First-principles data

## Cd2InVAs4 (I-4), titanium-on-vanadium substitution, 1/4 substitution
r2SCAN meta-GGA results
remark: doubtful: it includes the strain energy of another functional's geometry
energy of substitution: -0.69 eV

## Li2BeSiTe4 (I-4), boron-on-beryllium substitution, 1/4 substitution
r2SCAN meta-GGA results
energy of substitution: 3.14 eV

## Ti4InGeN2 (P-6m2), oxygen-on-nitrogen substitution, 1/8 substitution
r²SCAN+rVV10 results
energy of substitution: -0.91 eV

## Ru2Si (Pnma), iron-on-silicon substitution, 1/8 substitution
PET-OMat-S (machine-learned potential) results
energy of substitution: 1.54 eV

## Zr2WGe2 (P4/mbm), niobium-on-zirconium substitution, 1/12 substitution
HSE06 hybrid DFT results
remark: doubtful: it includes the strain energy of another functional's geometry
energy of substitution: 1.01 eV

## SnGe6 (P-1), silicon-on-tin substitution, 1/4 substitution
HSE06 hybrid DFT results
remark: doubtful: it includes the strain energy of another functional's geometry
energy of substitution: -0.17 eV

## SrAu2Cu (R-3m), silver-on-copper substitution, 1/8 substitution
BEEF-vdW results
remark: doubtful: it includes the strain energy of another functional's geometry
energy of substitution: -0.08 eV

## PbTi3O7 (P2_1/m), scandium-on-titanium substitution (site 3 of 3), 1/12 substitution
r²SCAN+rVV10 results
remark: doubtful: it includes the strain energy of another functional's geometry
energy of substitution: 1.04 eV

## Mg2ZrFeRh4 (P4/mmm), Li substituting for Mg (site 1 of 2), 1 in 8
r2SCAN meta-GGA results
energy of substitution: 0.79 eV

## TaMo3S7Se (P3m1), arsenic-on-sulfur substitution (site 3 of 7), 1/28 substitution
rVV10 results
energy of substitution: 2.38 eV

## WFeCo2 (P4/mmm), Cu substituting for Fe, 1 in 8
HSE06 hybrid DFT results
energy of substitution: -0.04 eV

## TiSi2C3 (Cm), gallium-on-silicon substitution (site 1 of 4), 1/16 substitution
DFT (PBEsol) results
energy of substitution: 2.37 eV

## MgSiO3 post-perovskite (Cmcm), palladium-on-magnesium substitution, 1/12 substitution
DFT (PBEsol) results
energy of substitution: 7.01 eV

## Al5N4As (Cm), indium-on-aluminum substitution (next to 4 N), 1/15 substitution
DFT (PBEsol) results
energy of substitution: 2.87 eV

## RbInAs (C2/m), germanium-on-indium substitution, 1/12 substitution
r²SCAN+SOC results
remark: doubtful: it includes the strain energy of another functional's geometry
energy of substitution: 1.25 eV

## In4N2AsSb (Pmm2), Te substituting for As, 1 in 4
MACE-MPA-0 (machine-learned potential) results
energy of substitution: -0.05 eV

## chalcopyrite CuAlS2, lithium-on-copper substitution, 1/10 substitution
MACE-MPA-0+D3(BJ) (machine-learned potential) results
energy of substitution: -1.97 eV

## MgLa3AlS7 (P63), Se substituting for S (site 3 of 3), 1 in 14
r²SCAN+rVV10 results
energy of substitution: 0.55 eV

## Cu3PSe4 (Pmn21), Pd substituting for Cu (site 1 of 2), 1 in 12
vdW-DF2 results
remark: doubtful: it includes the strain energy of another functional's geometry
energy of substitution: 0.60 eV

## Y3Ir2Ga9 (C2/m), indium-on-gallium substitution (8-fold site), 1/18 substitution
PET-MAD-S 1.6 (machine-learned potential) results
energy of substitution: 0.31 eV

## In5AlPSb5 (P1), Cd substituting for In (site 2 of 5), 1 in 20
OFR2 results
remark: doubtful: it includes the strain energy of another functional's geometry
energy of substitution: 0.40 eV

## In6Al2P5As3 (P1), tin-on-phosphorus substitution (site 3 of 5), 1/10 substitution
PET-OMat-S (machine-learned potential) results
energy of substitution: 1.48 eV

## AlB2P3 (P3m1), germanium-on-phosphorus substitution (site 4 of 6), 1/18 substitution
MS2 results
remark: doubtful: it includes the strain energy of another functional's geometry
energy of substitution: 2.17 eV

## CuGe2As3 (Cm), Se substituting for As (next to 2 Cu and 2 Ge), 1 in 15
vdW-DF3-opt1 results
remark: doubtful: it includes the strain energy of another functional's geometry
energy of substitution: -0.04 eV